| Crystal | Space group | Functional | Result |
|---|---|---|---|
| Au$_{3}$Pd$_{4}$Mn | I4/mmm | r²SCAN | avg. Bader charge (Mn) 1.03 e; avg. Bader charge (Pd) -0.11 e; avg. Bader charge (Au) -0.20 e |
| BaRu2Xe5F22 | Fmmm | r²SCAN | ρ$_{calc}$ 4.12 g/cm^3 |